{"compound": "Cu5Zn4Ga", "space_group": "P4/mmm", "method": "r2SCAN, from the optical spectrum", "Drude plasma frequency [eV]": 8.61}
{"compound": "Ca2Tl2N", "space_group": "P-3m1", "system": "wavelength: 633, thickness: 10", "method": "r2SCAN+rVV10, from the optical spectrum", "Drude plasma frequency [eV]": 3.53}
{"compound": "Sc2ZrAlC2", "space_group": "P6_3/mmc", "system": "wavelength: 633, thickness: 10", "method": "PBEsol, from the optical spectrum", "Drude plasma frequency [eV]": 4.01}
{"compound": "Pd5CdSe", "space_group": "P4/mmm", "method": "r2SCAN, from the optical spectrum", "Drude plasma frequency [eV]": 3.16}
{"compound": "α-molybdenum diboride", "method": "r2SCAN, from the optical spectrum", "Drude plasma frequency [eV]": 8.41}
{"compound": "BaSb2Po5", "space_group": "P4/mmm", "method": "r2SCAN, from the optical spectrum", "Drude plasma frequency [eV]": 7.75}
{"compound": "Li4Zn5Si3", "space_group": "P-6m2", "method": "r2SCAN+rVV10, from the optical spectrum", "Drude plasma frequency [eV]": 5.24}
{"compound": "ThAsS", "space_group": "P4/nmm", "method": "r2SCAN+rVV10, from the optical spectrum", "Drude plasma frequency [eV]": 5.38}
{"compound": "NbW2B4", "space_group": "Immm", "method": "r2SCAN, from the optical spectrum", "Drude plasma frequency [eV]": 6.35}
{"compound": "Mg4HfAl3B4", "space_group": "P3m1", "method": "r2SCAN, from the optical spectrum", "Drude plasma frequency [eV]": 6.06}
{"compound": "BaRhSi", "space_group": "Pnma", "method": "r2SCAN, from the optical spectrum", "Drude plasma frequency [eV]": 2.43}
{"compound": "Ca4Ga3Si5", "space_group": "Pmm2", "system": "wavelength: 555, thickness: 10", "method": "PBEsol, from the optical spectrum", "Drude plasma frequency [eV]": 4.16}
{"compound": "HfNbB4", "space_group": "P6/mmm", "method": "r2SCAN, from the optical spectrum", "Drude plasma frequency [eV]": 7.01}
{"compound": "beta1-NiZn", "space_group": "P4/mmm", "method": "r2SCAN, from the optical spectrum", "Drude plasma frequency [eV]": 6.47}
{"compound": "CaPb2Sn", "space_group": "P4/mmm", "method": "r2SCAN, from the optical spectrum", "Drude plasma frequency [eV]": 4.62}
{"compound": "4Hb-tantalum disulfide", "space_group": "P6_3/mmc", "method": "r2SCAN, from the optical spectrum", "Drude plasma frequency [eV]": 3.53}
{"compound": "Ca2Pt2Ge", "space_group": "Immm", "system": "wavelength: 633, thickness: 10", "method": "PBE, from the optical spectrum", "Drude plasma frequency [eV]": 4.57}
{"compound": "BaCuSi", "space_group": "P6_3/mmc", "method": "r2SCAN+rVV10, from the optical spectrum", "Drude plasma frequency [eV]": 4.51}
{"compound": "NbNiP8", "space_group": "P-31c", "system": "wavelength: 633, thickness: 10", "method": "PBEsol, from the optical spectrum", "Drude plasma frequency [eV]": 2.86}
{"compound": "MgCuAu2", "space_group": "Fm-3m", "method": "r2SCAN, from the optical spectrum", "Drude plasma frequency [eV]": 8.72}
{"compound": "NaSb", "space_group": "P4/mmm", "method": "r2SCAN, from the optical spectrum", "Drude plasma frequency [eV]": 7.59}
{"compound": "Sc2Zr2Pt3Cu", "space_group": "Pn-3m", "method": "r2SCAN, from the optical spectrum", "Drude plasma frequency [eV]": 4.84}
{"compound": "TlCu2Te2", "space_group": "I4/mmm", "method": "r2SCAN+rVV10, from the optical spectrum", "Drude plasma frequency [eV]": 3.49}
{"compound": "LuCCl", "space_group": "C2/m", "method": "r2SCAN+rVV10, from the optical spectrum", "Drude plasma frequency [eV]": 4.09}